Q: What does LAK give for interstitial H in a stack of monoclinic HfO2(010) between W(110) electrodes with 5.6 more O per nm² (1.3 Å from the electrode's outer plane at interface 1, 9.4×10¹³ per cm²) (remark: one site in one model; only its sign was checked against measurements)?
A: The shift of the electron barrier (positive if the effective work function rises) is -0.02 eV.

Q: What does ωB97M(2)//PBE0-D3(BJ) give for the gas-phase reaction BiEt3 → BiHEt2 + C2H4 (remark: not checked against measurements)?
A: The activation enthalpy at 298 K (one step) is 235.2 kJ/mol.

Task: estimate the r2SCAN+rVV10 result for the reaction O-H* + AlMe2(OiPr) → O-AlMe(OiPr)* + CH4 (AlMe2(OiPr) = isopropoxodimethylaluminium) on amorphous HfO2 with 6.7 OH per nm² (1.19 nm² cell) (remark: this method missed its lab check on barriers; includes a rearrangement of the surface; one patch of a glass that a learned potential made).
Answer: activation barrier (from the adsorbed state) 0.93 eV

Q: What does rev-vdW-DF2 give for subsurface N_i in TaSi2(10-12) (Si termination) (1.0 N atoms/nm², most stable site up to 2.15 Å deep)?
A: The height of N above the clean surface's top atoms is -1.40 Å, the distance from N to the nearest Si is 1.75 Å, the distance from N to the nearest Ta is 2.17 Å and the Bader charge of N is -2.07 e.

Task: estimate the HSE06 on r2SCAN geometries result for an In atom (bonded to 6 O; to 5 O without the defect; 3.80 Å from the defect) at interstitial H (charge -1; as H on metal; nearest metals In at 1.7 Å, In at 2.1 Å, Zn at 2.5 Å, In at 3.2 Å and In at 3.4 Å) in a-InGaZnO (In:Ga:Zn = 2:1:1) (remark: such values missed their lab check, which had only other elements; a learned potential made the glass; usually not the lowest form at this charge; includes a lasting rearrangement of the glass; the sign means little, as η is near 1).
Answer: quadrupole coupling C_Q of ¹¹⁵In 199 MHz

Q: What does B3LYP-D4/C-PCM give for the wet-etch step in which OH⁻(aq) breaks the Si-Si bond of SiH2(OH)-Si(GeH3)3 (cluster model of SiGe) (3 further explicit waters, etchant at 1 mol/L, associative path) (remark: this method missed its lab check)?
A: The Gibbs energy rise at 25 °C (between the two points that set ωB97M-V's barrier) is 64.1 kJ/mol.

Q: What does HSE06 hybrid DFT give for isolated Ti adatom on an unsupported hBN monolayer (remark: such sites, shapes and spins missed their lab check)?
A: The net spin moment (charge 0) is 4 μB, the distance from the Ti atom to its nearest neighbour, N (charge 0) is 2.48 Å, the Bader charge of the Ti atom (charge 0) is 0.34 e, the net spin moment (charge -1) is 3 μB, the distance from the Ti atom to its nearest neighbour, B (charge -1) is 2.56 Å and the Bader charge of the Ti atom (charge -1) is -0.09 e.

Q: What does ωB97M-V//PBE0-D3(BJ) give for the gas-phase reaction SiF → Si + F?
A: The bond dissociation enthalpy at 298 K is 593.4 kJ/mol, the Gibbs energy of reaction at 298 K and 1 bar is 563 kJ/mol, the Gibbs energy of reaction at 500 K and 1 bar is 542 kJ/mol and the Gibbs energy of reaction at 700 K and 1 bar is 521 kJ/mol.

Q: What does r2SCAN+rVV10 give for t-Hf0.5Zr0.5O2:Mg (P42/nmc) with 3.12% Mg on the cation sublattice and 1.56% charge-compensating V_O on the O sublattice (clamped to the polar phase's (001) plane at -2% biaxial strain, in its own lowest orientation, one quasi-random Zr16Hf15MgO63 cell) (remark: this method missed its lab check)?
A: The energy relative to the polar Pca21 film is 29.7 meV per formula unit.

Task: estimate the r2SCAN+rVV10 result for the 180° domain wall on (21-30) in wurtzite Zn0.583Mg0.417O (an IDB* with a kink every 2½ cells, whose step moves those kinks, one random arrangement of 216 sites) (remark: not checked against measurements).
Answer: wall energy 185 mJ/m²

Q: What does transition-state theory on rev-vdW-DF2//r2SCAN+rVV10 give for the reaction [C2H2N3]* + Hf(NMe2)4 → NMe2* + [C2H2N3]Hf(NMe2)3 (Hf(NMe2)4 = tetrakis(dimethylamido)hafnium) at a full inhibitor layer of 1,2,4-triazole (bound by triazole + NH2* → C2H2N3* + NH3; 3.4 per nm²) on amorphous Si3N4 with 4.3 NH2 and 4.3 NH per 100 Å² of surface (1.16 nm² cell, gas at 10 Pa) (remark: not checked against measurements; its edge-sharing tetrahedra may be unusually reactive; one patch of a glass that a learned potential made; the slab has a lower form; with estimated vibrations)?
A: The log10 of the net rate per site in s⁻¹, ignoring competing reactions (150 °C) is -17.2, the log10 of the net rate per site in s⁻¹, ignoring competing reactions (250 °C) is -15.2 and the log10 of the net rate per site in s⁻¹, ignoring competing reactions (350 °C) is -13.8.

Task: estimate the r2SCAN+rVV10 result for HF adsorbed on dehydrated a-SiO2 with strained, exposed Si sites and a free OH density of 1.4 nm⁻² (coverage 0.69 per nm², intact) (remark: this method missed its lab check; one small patch, and a learned potential made the glass; the surface is metastable, as it has a lower form).
Answer: adsorption energy (negative if bound) -0.76 eV

Q: What does RPBE-D3//r2SCAN+rVV10 give for atomic Cl adsorbed on fluorinated α-Al2O3(1-102), with 8.2 terminal F and 8.2 bridging F per nm² (coverage 0.82 per nm²) (remark: not checked against measurements; the surface is metastable, as it has a lower form; a bond of the surface opens)?
A: The adsorption energy (negative if bound) is -0.67 eV and the adsorption energy (against half a free Cl2 molecule) is 0.62 eV.

Q: What does r2SCAN+rVV10 give for the reaction SiH2Cl2(g) → SiH2Cl* + Cl* (dissociative adsorption) at two bonded surface atoms (bare Ge and bare Ge) on otherwise hydrogen-terminated Si(110) surface (1.25 nm² cell) (remark: not checked against measurements)?
A: The adsorption energy before reaction (negative if bound) is -0.37 eV and the reaction energy (from the separated reactants to the product) is -1.63 eV.

Q: What does TASK give for H at an interstitial site near the interface between (0001)-oriented 4H-SiC and its Al2O3 overlayer (3.7 Å into the amorphous Al2O3 from interface 1, the Si face, (0001), of 4H-SiC against Al2O3, bonded to 1 O at charge +1, bonded to 2 Al at charge -1) (remark: one site in one model; a metastable level in HSE06; its depth differs with its charge; the same calculation in HSE06 missed its lab check)?
A: The transition level above valence band of 4H-SiC (0/-1) is 0.15 eV.

Q: What does r2SCAN-D4//ωB97X-D3(BJ) give for the gas-phase dissociative electron attachment e⁻ + TaCl5(NHMe2) → TaCl5⁻ + HNMe2 (remark: not checked against measurements)?
A: The thermochemical threshold energy at 0 K is -1.08 eV.

Task: estimate the DFT (PBEsol) result for rutile TiO2 with 2 Ti replaced by Y and 1 oxygen vacancy in a supercell of 8 formula units (lowest arrangement found, (110) film at 0% biaxial strain, space group Imm2, the ideal rutile cell's axes a ≤ b) (remark: not checked against measurements; for one orientation of the dopants; undoped rutile TiO2 comes out much too soft; includes local shifts around the defects).
Answer: mean polar displacement of Ti along a 0.083 Å, mean polar displacement of Ti along b 0.083 Å, mean polar displacement of Ti along c 0.000 Å and ionic polarization from formal charges 10.3 μC/cm²

Task: estimate the LAK on r2SCAN geometries result for a Zn atom (neighbours O at 1.93, 2.06 and 2.10 Å; nearest metal Zn at 2.90 Å; 1.84 Å from the defect) with the most spin in its sphere at an O vacancy (charge +1; the missing O was bonded to 4 Zn; nearest metals Zn at 1.8 Å, Zn at 2.3 Å, Zn at 2.5 Å, Zn at 2.7 Å and Zn at 3.1 Å) in amorphous Ga-Zn oxide (Ga:Zn = 1:5) (remark: a learned potential made the glass; it may ionize in a larger cell; this form is never the stable one in HSE06).
Answer: net s spin on the atom (in its PAW sphere) 0.124 electrons, net p spin on the atom (in its PAW sphere) 0.064 electrons and net d spin on the atom (in its PAW sphere) -0.011 electrons

Task: estimate the PBE0-D3(BJ)/SMD//B3LYP-D4 result for the reaction of H2O2 with Ti(OH)2F–OTi(OH)3 (model compound for TiO2) in water that cleaves the Ti–O linkage but not the reagent's O–O bond (3 further explicit waters, etchant at 1 mol/L, a path on which the metal first binds the new group) (remark: this method missed its lab check; the change with temperature is unreliable; the metal has fewer neighbors than in many solids, so may react far more easily than its film; the metal may hold too few waters; ωB97M-V's barriers on metals are below measured ones; forms with a further bridge, which can be much lower, were left out).
Answer: log10 of the Eyring rate per bond in s⁻¹ (80 °C, 1 mol/L of etchant) 5.2

Q: What does DFT (PBEsol) give for W migration by the interstitial mechanism in HfSiO4 (I41/amd) (path: the lowest for long-range travel along one line, charge +2) (remark: not checked against measurements)?
A: The migration barrier is 1.05 eV and the migration volume (positive if pressure raises the barrier) is 2.9 Å³.

Task: estimate the PBE0-D3(BJ)//ωB97X-D3(BJ) result for the gas-phase ion-pair dissociation e⁻ + RuO2I → RuOI⁺ + O⁻ + e⁻ (remark: not checked against measurements; a ground state's spin is unsure).
Answer: thermochemical threshold energy at 0 K 12.35 eV

Q: What does r2SCAN meta-GGA give for an In atom (neighbours O at 2.10, 2.23, 2.24, 2.30 and 2.35 Å; H at 1.85 Å; nearest metal In at 3.12 Å; 1.85 Å from the defect) at an O vacancy holding one H (charge +1; as H on metal; the missing O was bonded to 3 In and 1 Zn; nearest metals In at 2.0 Å, In at 2.4 Å, In at 2.5 Å, Zn at 2.9 Å and In at 3.4 Å) in a-InGaZnO (In:Ga:Zn = 5:1:3) (remark: such values missed their lab check, which had only other elements; a learned potential made the glass; the structure isn't a minimum in HSE06)?
A: The quadrupole coupling C_Q of ¹¹⁵In is -270 MHz and the field-gradient asymmetry η is 0.32.

Task: estimate the PBEsol on rescaled r2SCAN geometries result for a free-standing 3 nm thick (010) film of nickel monosilicide (NiSi) (Pnma, orthorhombic) (18 atomic layers, 300 K, current along [100]) (remark: not checked against measurements).
Answer: ballistic conductance per width (Fermi level shifted by -0.2 eV) 21.0 G₀/nm, ballistic conductance per width (Fermi level shifted by -0.1 eV) 21.3 G₀/nm, ballistic conductance per width (Fermi level shifted by +0.1 eV) 24.0 G₀/nm and ballistic conductance per width (Fermi level shifted by +0.2 eV) 25.0 G₀/nm

Task: estimate the HISS result for the complex formed by carbon-site nitrogen and the hydrogen interstitial in 4H-silicon carbide (on the quasi-cubic site of C, net spin 1 μB at charge +1 and 0 μB at charge 0) (remark: one charge is never the lowest (negative U)).
Answer: mass-weighted displacement ΔQ between the charge states (+1/0) 1.24 amu^½ Å and largest displacement of an atom between the charge states (+1/0) 0.29 Å

Task: estimate the transition-state theory on rev-vdW-DF2 on r2SCAN+rVV10 geometries result for a single hydrogen atom on a pristine suspended graphene membrane (remark: not checked against measurements; the atom probably desorbs more easily than it passes; rough, by a factor of ten or more; no tunnelling).
Answer: log10 of the rate of crossing the barrier through the sheet in s⁻¹ (from where it lands, 25 °C) -55.0 and log10 of the rate of crossing the barrier through the sheet in s⁻¹ (from where it lands, 400 °C) -16.9

Task: estimate the PW6B95-D3(BJ)//ωB97X-D3(BJ) result for the addition channel of the gas-phase RuOF4 + HCl reaction leading to Ru(OH)ClF4 (remark: not checked against measurements; spin-contaminated).
Answer: reaction enthalpy at 298 K 35.3 kJ/mol

Q: What does optB88-vdW//rev-vdW-DF2 give for CH3CHI/Mo(110) with 2.3 acac nm⁻² preadsorbed (1.75 nm² cell, acac: acetylacetonate) (remark: the same calculation in rev-vdW-DF2 missed its lab check on clean surfaces; an adsorbed state may be short-lived)?
A: The formation energy (against CH4(g), HI(g) and H2(g)) is 1.40 eV.

Q: What does r2SCAN + Landauer transport give for the C54 TiSi2(001) / one sheet of graphene / bcc Mo(110) junction (listed from the bottom up, matched at 7:28:21 surface cells, strained by up to 2.9%, each crystal's close-packed rows turned from the last one's by 7° then 4°, with a the shortest axis and c the longest, taking the sheet's zigzag rows) (remark: this method missed its lab check on sharp joins of pure metals; an idealized interface)?
A: The specific resistance is 4.70 fΩ m², the mean electron reflection probability (incident from the lower TiSi2) is 68.3 %, the mean electron reflection probability (incident from the upper Mo) is 86.3 % and the Landauer conductance per area is 0.1644 ×10¹⁵ S/m².

Task: estimate the LAK on r2SCAN geometries result for an H atom (neighbours Ga at 1.61 Å (which has 3 O), Zn at 1.84 Å (4 O), Zn at 2.18 Å (4 O); nearest O at 2.39 and 2.49 Å) at an O vacancy holding one H (charge -1; as H on metal; the missing O was bonded to 1 Ga and 2 Zn; nearest metals Zn at 1.6 Å, Zn at 1.9 Å, Ga at 2.0 Å, Zn at 2.9 Å and Ga at 3.3 Å) in amorphous In-Ga-Zn oxide (In:Ga:Zn = 1:1:2) (remark: such values missed their lab check, which had only other elements; a learned potential made the glass; it may ionize in a larger cell; metals trap two of the electrons, and in HSE06 such forms are almost never as stable as charge +1).
Answer: quadrupole coupling C_Q of ²H 0.068 MHz and field-gradient asymmetry η 0.40

Task: estimate the ωB97M-V//ωB97X-D3(BJ) result for the breakup of the free negative ion NbOCl3⁻ into NbCl3⁻ and O fragments (remark: not checked against measurements; unsure, as CCSD(T) disagrees).
Answer: dissociation energy at 0 K 7.46 eV

Task: estimate the PBEsol on rescaled r2SCAN geometries result for a free-standing 1.27 nm diameter [111] nanowire of copper (Cu) (Fm-3m, cubic) (69 atoms per repeat).
Answer: density of states at the Fermi level 0.447 states/(eV atom)

Q: What does PBE0-D3(BJ)//ωB97X-D3(BJ) give for the gas-phase dissociative electron attachment e⁻ + LaCl3(SMe2) → LaCl2(SMe2)⁻ + Cl (remark: not checked against measurements; a ground state's spin is unsure)?
A: The thermochemical threshold energy at 0 K is 4.58 eV.